| Compound | Symmetry | Theory | Shear modulus (VRH average) [GPa] | Hill Young's modulus E_H [GPa] | Elastic stiffness coefficient c11 [GPa] | Elastic stiffness coefficient c12 [GPa] | Elastic stiffness coefficient c13 [GPa] | Elastic stiffness coefficient c33 [GPa] |
|---|---|---|---|---|---|---|---|---|
| hexagonal Sn3Hf3P5N3 | #174 | MACE-MPA-0 (machine-learned potential) | 20.05 | 54.61 | 85.78 | 51.95 | 48.76 | 129.2 |